At the r2SCAN meta-GGA level, the recoil ejection of F from the surface of Si(100)(2×1) with OH–Si–Si–H dimers all oriented the same way in the row, after F replaces 2.5 OH/nm² (F atom 0.60 Å below the topmost atom, with 1 F-Si bond to the surface, recoil along the outward surface normal, 1.18 nm² cell, 0 K) shows a length of its F-Si bond to the surface (before the kick) of 1.62 Å and a Bader charge of the kicked F (before the kick) of -0.86 e.